Computed values

Q: What does r2SCAN meta-GGA give for a (113)-oriented surface of orthorhombic intermetallic Au4Pb3 (space group Cmcm)?
A: The work function Φ is 3.8 eV.

Q: What does r2SCAN meta-GGA give for a (001)-oriented surface of monoclinic Sc3Hf3N5 (scandium hafnium nitride) (space group C2/m)?
A: The work function Φ is 2.7 eV.

Q: What does r2SCAN+rVV10 give for the (103) surface of Ni7InAs2 (space group I4/mmm) (no spin)?
A: The work function Φ is 4.5 eV.

Q: What does r2SCAN meta-GGA give for a (021)-oriented surface of orthorhombic Ag3Sb (silver antimonide) (space group Pmmn)?
A: The work function Φ is 4.5 eV.

Task: estimate the r2SCAN meta-GGA result for the (001) surface of Nb3P (space group P42/n).
Answer: work function Φ 4.1 eV

Q: What does r2SCAN meta-GGA give for a (010)-oriented surface of orthorhombic V5GaC2 (vanadium gallium carbide) (space group Immm)?
A: The work function Φ is 3.6 eV.

Q: What does r2SCAN+rVV10 give for a (211)-oriented surface of tetragonal La2InGe2 (lanthanum indium germanide) (space group P4/mbm)?
A: The work function Φ is 3.5 eV.

Task: estimate the r2SCAN meta-GGA result for the (01-12) surface of ScFeCo2 (space group R-3m).
Answer: work function Φ 4.0 eV

Task: estimate the r2SCAN meta-GGA result for a (0001)-oriented surface of trigonal intermetallic Sc3Cu2Ga (space group P-3m1).
Answer: work function Φ 3.1 eV

Task: estimate the DFT (PBEsol) result for a (102)-oriented surface of tetragonal Ca5GeSi2 (space group I4/mcm).
Answer: work function Φ 3.0 eV

Task: estimate the r2SCAN meta-GGA result for a (010)-oriented surface of orthorhombic ScFe4Si2 (scandium iron silicide) (space group Pnnm).
Answer: work function Φ 3.8 eV

Task: estimate the r2SCAN meta-GGA result for the (10-17) surface of La2C (space group R-3m).
Answer: work function Φ 2.4 eV

Q: What does r2SCAN+rVV10 give for a (103)-oriented surface of orthorhombic BiSc3Te2 (bismuth scandium telluride) (space group Immm)?
A: The work function Φ is 3.5 eV.

Task: estimate the r2SCAN meta-GGA result for a (101)-oriented surface of orthorhombic intermetallic HfFeAl (space group Cmcm).
Answer: work function Φ 4.1 eV

Task: estimate the r2SCAN meta-GGA result for a (10-1)-oriented surface of monoclinic BiSc6Se5 (bismuth scandium selenide) (space group C2/m).
Answer: work function Φ 3.1 eV

Task: estimate the r2SCAN meta-GGA result for the (100) surface of HfTi2N (space group Cmmm).
Answer: work function Φ 4.2 eV